DFT results

NbSn₂Se₂Te₄ (space group #156) was studied in PBEsol+SOC, where its density of states within about 0.2 eV of the Fermi level equals 0.773 states/eV per atom.